When a Zn atom (bonded to 4 O; 3.36 Å from the defect) at an O vacancy (charge 0; the missing O was bonded to 2 In and 1 Zn; nearest metals Zn at 1.2 Å, In at 1.9 Å, In at 2.1 Å, Zn at 3.2 Å and Zn at 3.4 Å) in amorphous In-Zn-O with In:Zn = 1:3 is calculated with HSE06 on r2SCAN geometries (remark: such values missed their lab check; a learned potential made the glass), the quadrupole coupling C_Q of ⁶⁷Zn is 24.5 MHz.
When atomic Ca incorporated interstitially in silicon-rich a-SiN:H ([H] = 13 at.%) (EF − E_VBM = Eg/2) is calculated with DD-PBE0 on r2SCAN geometries (remark: not checked against measurements; the glass is a bond-switching model; no lower charge was tried), the most stable charge state is 0.00 e.
We ran rev-vdW-DF2 on the band of the antisymmetric Mo-F stretch of F bonded to Mo (one mode per cell) at the reacting site after the step O-H* + MoF6 → O-MoF5* + HF on hydroxylated m-HfO2(-111) surface (OH coverage: 2.3 nm⁻² terminal, 2.3 nm⁻² bridging) (cell covering 1.3 square nanometres) (remark: such values missed their lab check in r2SCAN+rVV10; other bonds also changed, which the equation doesn't show; the product may have lower forms) and found that its harmonic wavenumber is 621 cm-1.
We ran HSE06 on Pt on Al's site in wurtzite AlN (P63mc) (charge -2, spin 1/2, about C1 symmetry, nucleus: Al with 4 N at 1.80 to 1.91 Å, 3.0 Å from the atom with the most spin) and found that its quadrupole coupling eQVzz/h of ²⁷Al is -6.83 MHz, its field-gradient asymmetry η is 0.33, its net spin on the atom (in its Voronoi cell) is 0.011 electrons, its net s spin on the atom (in its PAW sphere) is 0.002 electrons, its net p spin on the atom (in its PAW sphere) is 0.002 electrons and its net d spin on the atom (in its PAW sphere) is 0.003 electrons.